When tetragonal Hg3BN3 (#123) is calculated with PBEsol, the heat of formation is 0.69 eV atom⁻¹. We ran r2SCAN on trigonal Li2SnF6 (#162) and found that its heat of formation is -2.99 eV atom⁻¹.